monoclinic Co2Ag2CuRu (C2/m, No. 12) by DFT (PBEsol) (remark: doubtful: the cell and its end members may not have kept one structure) -> energy of mixing from CoAgCu and CoAgRu in the P2/m structure 23.48 meV/atom